PBEsol + Landauer transport run on N-terminated rock-salt TaN(111) / C54 TiSi2(001) junction, listed from the bottom up, matched at 7:3 surface cells, strained by up to 0.3%, each crystal's close-packed rows turned from the last one's by 18°, with a the shortest axis and c the longest (remark: the same calculation in r2SCAN missed its lab check on sharp joins of pure metals; an idealized interface; a layer is distorted or partly rebuilt) finished: RA = 2.35 fΩ m², mean electron reflection probability, upper TiSi2 side = 48.2 %, Landauer conductance divided by cross-sectional area = 0.2797 ×10¹⁵ S/m²
r2SCAN+rVV10 run on otherwise clean Ge(001)-2×1 at ε∥ = +1.5%, reaction SiH3* → SiH2* + H* (decomposition of an adsorbed fragment; the group's H moves to a surface Ge atom that is three or more bonds from its site, and its Si atom bonds to a surface Ge atom that is two bonds from its site) at the two atoms of one dimer (Ge-SiH3 and Ge-H), 2.64 nm² cell (remark: other bonds change too; the saddle covers only part of the step) finished: d(H–Ge) at the TS (bond formed) = 1.63 Å, d(Si–Ge) at the TS (bond formed) = 5.16 Å, transition-state interatomic distance of the Si–H bond broken in the reaction = 1.91 Å, lower bound on the size of the imaginary frequency along the reaction coordinate at the TS = 391 cm⁻¹
LAK on r2SCAN geometries run on gallium zinc oxide (amorphous, 1 Ga per 2 Zn), Zn atom (neighbours O at 1.89, 1.91 and 1.92 Å; nearest metal Zn at 2.82 Å; 2.14 Å from the defect) at an O vacancy holding one H (charge 0; as H on metal; the missing O was bonded to 1 Ga and 3 Zn; nearest metals Zn at 1.7 Å, Zn at 2.0 Å, Zn at 2.1 Å, Ga at 2.2 Å and Zn at 3.3 Å) (remark: not checked against measurements; a learned potential made the glass; the isotropic part lacks core polarization; this form is never the stable one in HSE06) finished: isotropic part of the ⁶⁷Zn hyperfine interaction = 57.3 MHz, ⁶⁷Zn hyperfine principal value (smallest in magnitude) = 47.4 MHz, principal ⁶⁷Zn hyperfine coupling constant of intermediate magnitude = 52.9 MHz, ⁶⁷Zn hyperfine tensor eigenvalue of greatest magnitude = 71.4 MHz
r²SCAN run on Ga3AlP4 (P-43m), Fe on Al's site, an ordered alloy finished: iron Bader net charge at a total defect charge of 0 = 0.94 e, iron Bader net charge at a total defect charge of -1 = 0.80 e, iron Bader net charge at a total defect charge of -2 = 0.55 e
RPBE run on a single Pt adatom on Cu(111) under 3% of biaxial tension (remark: not checked against measurements) finished: hopping barrier along the easiest diffusion direction = 0.053 eV
HSE run on wurtzite AlN (P63mc), Ge on Al's site next to a vacancy of N, net spin 1 μB at charge -1 and 0 μB at charge -2, in a metastable form at charge -2 (remark: one charge is never the lowest (negative U)) finished: ΔQ in the one-dimensional configuration coordinate diagram (-1/-2) = 2.98 amu^½ Å, max. atomic displacement, -1/-2 = 0.25 Å
r²SCAN run on SiC (P63mc), Cr on Si's site at the Si core of the Frank partial of vacancy type, 4H polytype, Burgers vector 1/4[0001], line along ⟨11-20⟩, fault plane (0001), lowest core structure found, one defect per 12.3 Å of line (remark: not checked against measurements) finished: charge transition level ε(0/-1) at the dislocation core, relative to the bulk VBM = 1.19 eV, charge transition level ε(0/-1) in the bulk, relative to the VBM = 2.22 eV
rev-vdW-DF2 run on unmodified silver (111), ordered monolayer of the phosphonic acid C11H23O3P (R-PO(OH)2 → RPO3H* + ½ H2, R = undec-10-enyl), 4.63 molecules per nm², 1 per cell (remark: not checked against measurements) finished: ΔE_rxn per molecule (vs uncoated surface + gas, negative if favourable) = -1.85 eV, monolayer formation energy per unit area from the uncoated surface and the gas (negative if favourable) = -8.6 eV/nm², bare-substrate work function = 4.77 eV
binary-encounter-Bethe (BEB) theory on G0W0 levels//ωB97X-D3(BJ) run on gaseous Ge(SH)4, name: tetrakis(sulfanyl)germane (remark: not checked against measurements) finished: electron-impact ionization rate constant (Maxwellian EEDF, T_e = 2 eV) = 7.4e-16 m³/s, electron-impact ionization rate constant (Maxwellian EEDF, T_e = 3 eV) = 5.8e-15 m³/s, electron-impact ionization rate constant (Maxwellian EEDF, T_e = 5 eV) = 3.5e-14 m³/s, electron-impact ionization rate constant (Maxwellian EEDF, T_e = 10 eV) = 1.6e-13 m³/s
HSE run on sinoite (disilicon dinitride oxide), boron-oxygen pair (B_Si–O_N), charge +1, spin 1/2, about C1 symmetry, nucleus: N with 1 B at 1.55 Å and 2 Si at 1.82 to 1.84 Å, with the most spin finished: local p-channel spin population (PAW-sphere projection) = 0.524 electrons
harmonic transition-state theory on rev-vdW-DF2 run on the reaction MoO2I2* → MoOI2* + O* on Mo(321) precovered with 16.2 B per nm², 1.11 nm² cell (remark: this method missed its lab check on clean surfaces' barriers; it may split as it lands; the saddle has no imaginary mode on a rigid slab; the surface itself rearranges; the search may have missed a lower arrangement of the layer; may be too fast, as any rise to the separated fragments isn't counted) finished: log10(k_f/s⁻¹) at 200 °C = 2.7, log10(k_f/s⁻¹) at 300 °C = 4.4, log10(k_f/s⁻¹) at 400 °C = 5.6
r2SCAN with a full core hole run on indium zinc oxide (amorphous, 1 In per 5 Zn), O atom (neighbours Zn at 1.88 Å (which has 4 O), Zn at 1.92 Å (4 O), In at 2.09 Å (5 O)), defect-free, quenched sample 1, 1 eV broadening, energy scale calibrated to ZnO's measured peak (remark: such values missed their lab check; a learned potential made the glass) finished: oxygen K-edge XAS onset (0.25 Mb cross-section threshold) = 530.97 eV, normalized first moment of the O K-edge XAS spectrum over 528–548 eV = 538.58 eV, O K-edge NEXAFS peak position (1st of 5) = 533.7 eV, photon energy of O K-edge absorption peak 2 of 5 = 536.8 eV, O K-edge XANES peak position (peak 3 of 5) = 541.7 eV, photon energy of the 4th of 5 absorption maxima at the oxygen K edge = 544.0 eV
RPBE//r2SCAN+rVV10 run on amorphous SiO2 with 4.1 OH/nm², reaction O-H* + (O)2SiH(NMe2)* → (O)3SiH* + HNMe2 (later ligand exchange; following O-H* + SiH(NMe2)3 → O-SiH(NMe2)2* + HNMe2 and then O-H* + O-SiH(NMe2)2* → (O)2SiH(NMe2)* + HNMe2; the grafted Si is bonded to two O of the surface), 1.45 nm² cell (remark: r2SCAN+rVV10 missed its lab check on barriers; may be largely strain; one patch of a glass that a learned potential made; the path ends above the lowest product, and the step's own rise may be far lower) finished: overall energy barrier including desorption (largest rise from any state to a later one) = 1.42 eV
ωB97M-V//r2SCAN+rVV10 run on bare (-111) surface of monoclinic HfO2, etch step *OH + *OH → *O + H2O(g) (H2O forming from OH and a neighbouring OH; once the site has reacted with 2 HF), 1.31 nm² cell (remark: not checked against measurements; a higher saddle may lie on the way; the initial surface may have a lower form; the reference surface relaxed to a lower form; the saddle covers only a later part of the step; the saddle covers only part of the step) finished: reverse activation energy from the adsorbed products = 0.65 eV
r2SCAN+rVV10 run on short-circuited metal-insulator-metal stack (metal: Ir(111), insulator: wurtzite Al0.86B0.14N(0001)), 8 cation planes thick, ordered alloy with zigzag chains of the rarer cation, fcc Ir strained to fit the film, abrupt single-domain model, planes counted from the interface that the polarization points away from (remark: not checked against measurements) finished: polar cation–anion offset (out of plane, cation plane no. 7) = 0.55 Å, polar cation–anion offset (out of plane, cation plane no. 8) = 0.58 Å
r2SCAN + T-matrix and Boltzmann transport run on C (Fd-3m), Mg on C's site, neutral, 2 unpaired electrons (remark: this method missed its lab check; leaves out scattering by the defect's spin or reorientation; rough, as it's largely extrapolated to long waves; rough, as its spin state depends on the k-points; rough, as a distortion around the defect is nearly unstable; sensitive to a small gap between the defect's levels) finished: κ_L at room temperature with 1 × 10²¹ defects/cm³ = 53.0 W/(m·K)
r2SCAN with HSE06 band edges run on rock-salt magnesium oxide, oxygen-site carbon (C_O) (remark: a charge may not be stable; the carriers may be the host's own) finished: max. stable charge state q = 6 e
PBEsol ΔSCF on r2SCAN+rVV10 geometries run on Ta(110) (clean surface), C atom (in C6H18N3Si; bonded to 3 H and N; 3.9 Å above the adsorbate-free surface's top heavy atom) of reacted SiH(NMe2)3 (split into C6H18N3Si (on Ta) and H (on Ta)), coverage 0.81 per nm² (remark: not checked against measurements; other products may be lower) finished: work-function-corrected C 1s BE shift (adsorbate-free surface Φ added) relative to C coordinated to 3 H and one N in tris(dimethylamino)silane (TDMAS) vapor = -0.61 eV
rev-vdW-DF2//r2SCAN+rVV10 run on H-terminated Si(111), reaction GeH3SiH3(g) + H* → SiH3* + GeH4(g) (exchange with a surface group; the molecule's Si atom gives one of its own H atoms to the leaving group, and takes the surface's) at a surface Si atom, 1.15 nm² cell (remark: not checked against measurements) finished: adsorption energy prior to reaction (negative values indicate binding) = -0.24 eV, reaction energy from separated reactants to separated products = -0.22 eV, net energy change for adsorption plus surface reaction, starting from separated reactants and excluding product desorption = -0.39 eV, energy required to desorb the gaseous product = 0.17 eV
r2SCAN-D4//ωB97X-D3(BJ) run on vapor-phase ligand metathesis of ScH2Br with AlH3 giving ScH3 and AlH2Br (remark: not checked against measurements) finished: enthalpy change of the reaction at 298 K = 72.9 kJ/mol
r²SCAN run on a-In–Ga–Zn–O with cation ratio In:Ga:Zn = 4:1:1, Zn atom (bonded to 5 O; 3.39 Å from the defect) at an O vacancy (charge +2; the missing O was bonded to 2 In and 1 Zn; nearest metals In at 2.3 Å, Zn at 2.4 Å, In at 2.6 Å, Zn at 2.9 Å and In at 3.1 Å) (remark: not checked against measurements; a learned potential made the glass; without the cell's charged background, about 0.2 eV higher per unit of positive charge; with the core hole its sign may differ) finished: Zn 1s binding energy shift without final-state effects, relative to the Zn average in the defect-free film = -0.36 eV, initial-state zinc 1s core-electron binding energy minus that of the same atom without the defect = -0.03 eV
HSE06 on r2SCAN geometries run on indium gallium oxide (amorphous, 1 In per 2 Ga), Ga atom (bonded to 5 O; to 6 O without the defect; 3.94 Å from the defect) at an O vacancy (charge +2; the missing O was bonded to 1 In and 2 Ga; nearest metals Ga at 2.1 Å, Ga at 2.2 Å, In at 2.9 Å, In at 3.3 Å and Ga at 3.4 Å) (remark: such values missed their lab check; a learned potential made the glass) finished: quadrupole interaction constant C_Q of the ⁷¹Ga nucleus = -18.7 MHz
HSE06 on r2SCAN geometries run on indium gallium oxide (amorphous, 1 In per 5 Ga), Ga atom (bonded to 5 O; 3.00 Å from the defect) at an O vacancy holding two H (charge 0; as two H on metals; the missing O was bonded to 1 In and 2 Ga; nearest metals Ga at 2.0 Å, In at 2.0 Å, Ga at 2.4 Å, Ga at 3.0 Å and Ga at 3.2 Å) (remark: such values missed their lab check; a learned potential made the glass) finished: quadrupole interaction constant C_Q of the ⁷¹Ga nucleus = 43.5 MHz
LAK on r2SCAN geometries run on a-In–Ga–Zn–O with cation ratio In:Ga:Zn = 3:1:2, In atom (bonded to 6 O; 3.26 Å from the defect) at an O vacancy holding one H (charge -1; as H on metal; the missing O was bonded to 1 In, 1 Ga and 2 Zn; nearest metals Ga at 2.0 Å, Zn at 2.1 Å, Zn at 2.1 Å, In at 2.5 Å and Ga at 3.3 Å) (remark: such values missed their lab check, which had only other elements; a learned potential made the glass; it may ionize in a larger cell; metals trap two of the electrons, and in HSE06 such forms are almost never as stable as charge +1) finished: ¹¹⁵In NQCC (C_Q) = -183 MHz
r2SCAN on HSE06 geometries run on rutile (titanium dioxide), titanium-site nickel (Ni_Ti), charge -2, spin 1, about D2h symmetry, nucleus: O with 3 Ti at 1.94 to 1.97 Å, 4.53 Å from the atom with the most spin, mean of 2 alike finished: ¹⁷O quadrupolar coupling constant C_Q = 1.30 MHz, net spin within the atom's Voronoi cell = 0.002 electrons
r2SCAN ΔSCF run on a-In–Ga–Zn–O with cation ratio In:Ga:Zn = 2:1:2, O atom (neighbours Ga at 1.85 Å (which has 4 O), Ga at 1.85 Å (4 O), In at 2.31 Å (5 O); 2.44 Å from the defect) at an O vacancy (charge 0; the missing O was bonded to 2 In and 2 Ga; nearest metals In at 1.9 Å, Ga at 2.1 Å, Ga at 2.2 Å, In at 2.4 Å and Zn at 2.9 Å) (remark: not checked against measurements; a learned potential made the glass; it may ionize in a larger cell) finished: O 1s XPS binding energy shift vs. the mean over O atoms in the defect-free film = 0.24 eV
r²SCAN run on Re (P63/mmc), free-standing 0.67 nm thick (0001) film, 3 atomic layers (remark: this method missed its lab check on elements' work functions) finished: work function = 5.10 eV
HSE06-D3//r2SCAN+rVV10 run on NF3 on hydroxyl-covered β-Ga2O3(010), terminal OH density 5.8 nm⁻², bridging OH density 5.8 nm⁻², coverage 0.73 per nm², reacted: split into NOF (with O from the surface, unbound) and 2 × F (on Ga), 2 F-N bonds opened (remark: not checked against measurements; other products may be lower) finished: ΔE_ads, reactive, from the gas phase (exothermic < 0) = -4.12 eV
optB88-vdW//rev-vdW-DF2 run on reaction Ni(cyclo[CCHCHCHCH])(Cp)* → Ni(Cp)* + cyclo[CCHCHCHCH]* on Ni/Si-terminated NiSi(010) (axes b < a < c) (remark: this method puts whole depositions too far uphill; an adsorbate's ring lies on the surface, and has nearly left its metal) finished: ΔE_r (each adsorbed species calculated separately) = -0.57 eV
r2SCAN+rVV10 run on hydroxylated α-Al2O3(0001) (15.3 bridging OH/nm²), O atom (in a molecule with no bond to the surface; bonded to C; accepting 2 H bonds from O) of intact adsorbed benzaldehyde, coverage 0.73 per nm² finished: d(O–C) = 1.22 Å, minimum H-to-acceptor distance in H-bonds accepted from oxygen donors = 1.93 Å, vertical offset Δz from the highest non-H atom of the pre-adsorption surface = 2.5 Å
ωB97M-V//r2SCAN+rVV10 run on H-covered GaN(000-1), reaction GaCl(g) + H* → GaHCl* (insertion in a surface bond) at a surface N atom, H on three top atoms in four, 1.05 nm² cell (remark: not checked against measurements) finished: adsorption energy prior to reaction, negative for binding = -1.50 eV, ΔE_rxn from the separated reactants to the product = -0.82 eV
HISS run on dangling bond on an N atom bonded to two Si, near Si3N4/polar-Al0.25Ga0.75N interfaces, 4.8 Å into the amorphous Si3N4 from interface 2, the N face, (000-1), of Al0.25Ga0.75N against Si3N4, total charge 0, reaction: N-H + H′2 → N-H′ + HH′ (remark: one path at one site in one model; more than one step, with one saddle converged; HSE06 and r2SCAN have different tops; not checked against measurements) finished: forward energy barrier = 1.05 eV, reverse reaction barrier = 1.05 eV